DFT results

HfO2 in the antipolar orthorhombic phase, space group Pbca (No. 61), clamped to the polar phase's (101) plane at -1% biaxial strain, in its own lowest orientation; HSE06 on r2SCAN+rVV10 geometries (remark: not checked against measurements); calculated VBM–CBM gap: 6.07 eV
methylated amorphous SiO2 (a model of SiOCH), with 2.8 Si-CH3 and 1.4 OH per nm², carrying the product of O-H* + Ru(tmm)(CO)3 → O-Ru(CO)3(tmm·H)*, reaction Ru(CO)3(tmm·H)* + H2 → RuH(CO)3(tmm·H)* + H* (with that H on an atom that held the fragment), 1.45 nm² cell; r2SCAN+rVV10 (remark: one patch of a glass that a learned potential made; the precursor's own reaction is doubtful; the reference surface relaxed to a lower form; the slab may have a lower form; the surface rearranged as it relaxed); H-O distance of the bond formed in the reaction, in the product geometry: 1.02 Å; Ru-H distance of the bond formed in the reaction, in the product geometry: 1.64 Å
low-density a-InGaZnO4 (ρ = 4.75 g/cm³), Ga atom (neighbours O at 1.81, 1.85, 1.89 and 1.91 Å; nearest metal In at 2.83 Å; 3.72 Å from the defect) at an O vacancy (charge +1; the missing O was bonded to 2 In and 1 Ga; nearest metals In at 1.8 Å, Ga at 2.0 Å, Zn at 3.0 Å, In at 3.1 Å and Ga at 3.4 Å); r²SCAN (remark: a learned potential made the glass; this form is never the stable one in HSE06); atomic s spin population ρs in the PAW sphere: -0.001 electrons; p-orbital spin population in the atom's PAW sphere: -0.002 electrons; d-projected spin population within the atomic PAW sphere: 0.000 electrons
Ru(0001) (clean surface), surface Ru atom (bonded to H and 9 Ru; level with the adsorbate-free surface's top heavy atom; one of 4 alike) beside reacted SiH3 (split into SiH (on Ru) and 2 × H (on Ru)), coverage 0.99 per nm²; RPBE ΔSCF on r2SCAN+rVV10 geometries (remark: its lab check passed, but had no case like this; other products may be lower); Ru 3d5/2 core-level binding energy relative to EF (calibrated against one experimental peak): 279.67 eV; XPS chemical shift of Ru 3d5/2 from the substrate component: -0.33 eV
bare Cu(111), tetrakis(dimethylamido)hafnium adsorbed on a full inhibitor layer of butylphosphonic acid (bound by BuPO3H2 → PC4H10O3* + ½ H2; 5.4 per nm²), 1.48 nm² cell, gas at 10 Pa; transition-state theory on optB88-vdW//r2SCAN+rVV10 (remark: not checked against measurements; with estimated vibrations); log10 of the fractional coverage of physisorbed or chemisorbed intact molecules in equilibrium with the gas at 250 °C, not counting reactions: -8.9
bare TiN(100) surface, 1-octanethiol adsorbed, 1.78 nm² cell; transition-state theory on optB88-vdW//r2SCAN+rVV10 (remark: not checked against measurements); molecular desorption activation energy from the local Arrhenius slope at 250 °C: 1.50 eV; decadic logarithm of the molecular desorption rate constant in s⁻¹ at 150 °C: 1.6; decadic logarithm of the molecular desorption rate constant in s⁻¹ at 250 °C: 5.1; decadic logarithm of the molecular desorption rate constant in s⁻¹ at 350 °C: 7.4; decadic logarithm of the molecular desorption rate constant in s⁻¹ at 450 °C: 9.0